Computed values

compound & method & remark & nearest Mo neighbor distance at the minimum-energy binding site [angstrom] & height above the topmost atom of the clean surface at the most stable adsorption site [angstrom] & Bader charge at the lowest-energy site [e] & magnitude of the adatom's Hirshfeld magnetic moment (spin only) at the lowest-energy site [Bohr magnetons] \\
\hline
isolated Mo adatom on Mo(100) & GGA-PBEsol & probably depends on the cell's size & 2.51 & 1.40 & -0.25 & 0.00 \\